When gaseous CoCl2(C2H4) (name: dichloro(ethylene)cobalt) is calculated with binary-encounter-Bethe (BEB) theory on Hartree-Fock orbitals with an ωB97M-V threshold (remark: not checked against measurements; Hartree-Fock's electronic state may differ from DFT's), the maximum total electron-impact ionization cross section is 13.8 Å² and the electron ionization (EI) cross-section peak energy is 76 eV.
When gaseous In(OH)3 (name: trihydroxoindium) is calculated with binary-encounter-Bethe (BEB) theory on Hartree-Fock orbitals with an ωB97M-V threshold (remark: not checked against measurements), the maximum total electron-impact ionization cross section is 9.58 Å² and the electron ionization (EI) cross-section peak energy is 94 eV.